Computed values

the reaction Ru(acac)3* → Ru(acac)2* + acac* on Ru(0001) precovered with 0.6 acac per nm² (1.59 nm² cell, acac: acetylacetonate) was studied in r2SCAN+rVV10//rev-vdW-DF2 (remark: the same calculation in rev-vdW-DF2 missed its lab check on clean surfaces' barriers; the barrier may be too high, as the path starts above the reactants' lowest state; DFT didn't follow the whole path), where its activation barrier relative to the adsorbed reactant equals 1.16 eV.

Within r2SCAN+rVV10, the reaction [C5H7O2]* + Mo(cht)(CO)3 → [C5H7O2]Mo(cht)(CO)2* + CO (Mo(cht)(CO)3 = tricarbonyl(cycloheptatriene)molybdenum) at a full inhibitor layer of acetylacetone (enol) (bound by Hacac → C5H7O2* + ½ H2; 3.3 per nm²) on bare (110) face of molybdenum (1.54 nm² surface unit cell) (remark: not checked against measurements; an unconfirmed saddle) is found to have an energy of the transition state with respect to the separated reactants of 1.61 eV and an activation energy Ea referenced to the adsorbed state of 2.30 eV.